Calculated properties

crystal & case & theory & remark & net number of unpaired spins (1 Å apart) & net number of unpaired spins (1.1 Å apart) & net number of unpaired spins (1.2 Å apart) & net number of unpaired spins (1.3 Å apart) & net number of unpaired spins (1.4 Å apart) & net number of unpaired spins (1.5 Å apart) \\
\hline
two-atom system of uncharged O and W in free space & lowest electronic state found, spin-unrestricted & scalar-relativistic CCSD(T) & unlike r2SCAN's & 2 & 2 & 2 & 2 & 2 & 2 \\